{"formula": "Ba2Rh2Zn", "sg": "R-3m", "xc": "HSE06 hybrid DFT", "ΔHf [eV per atom]": -0.40}
{"formula": "Ba4Se3Te", "sg": "I4/mmm", "case": "+1% [110] uniaxial strain, lateral dimensions fixed", "xc": "r2SCAN meta-GGA", "mean nearest-neighbour distance [angstrom]": 3.334, "d_min(Ba–first shell) [angstrom]": 3.260, "longest center-to-vertex distance in the Ba coordination polyhedron [angstrom]": 3.486}